* AgPd$_2$V(110) [P4/mmm], thickness t = 7.8 Å: r2SCAN mean nearest-neighbor separation 2.572 Å, separation of the film's two opposite outermost atomic planes 6.275 Å, minimum atomic pair distance r$_{min}$ 2.438 Å
* Al$_4$RhIr$_2$Ti(11-20) [R-3m], thickness t = 10.7 Å: r2SCAN (remark: not the ground state) mean nearest-neighbor separation 2.526 Å, separation of the film's two opposite outermost atomic planes 9.400 Å, minimum atomic pair distance r$_{min}$ 2.429 Å
* Sc$_2$TeSe(11-20) [P-6m2], thickness t = 7.7 Å: r2SCAN mean nearest-neighbor separation 2.726 Å, separation of the film's two opposite outermost atomic planes 6.644 Å, minimum atomic pair distance r$_{min}$ 2.645 Å
* IrTiO$_4$(110) [I4$_1$md], thickness t = 6.9 Å: r2SCAN mean nearest-neighbor separation 1.872 Å, separation of the film's two opposite outermost atomic planes 6.566 Å, minimum atomic pair distance r$_{min}$ 1.805 Å
* HfZrAg2 [P4mm], (110) surface, 4.8 Å film: r2SCAN mean nearest-neighbor separation 2.828 Å, separation of the film's two opposite outermost atomic planes 2.782 Å, minimum atomic pair distance r$_{min}$ 2.809 Å
* Cd$_2$Tl$_3$I$_7$(010) [Pbam], thickness t = 7.4 Å: PBEsol mean nearest-neighbor separation 2.966 Å, separation of the film's two opposite outermost atomic planes 5.915 Å, minimum atomic pair distance r$_{min}$ 2.720 Å
* GdNaSe$_2$(11-20) [R-3m], thickness t = 6.2 Å: PBEsol mean nearest-neighbor separation 2.804 Å, separation of the film's two opposite outermost atomic planes 4.200 Å, minimum atomic pair distance r$_{min}$ 2.730 Å
* LiRaAgAs2 [I-4m2], (100) surface, 6.9 Å film: r2SCAN mean nearest-neighbor separation 2.760 Å, separation of the film's two opposite outermost atomic planes 6.768 Å, minimum atomic pair distance r$_{min}$ 2.549 Å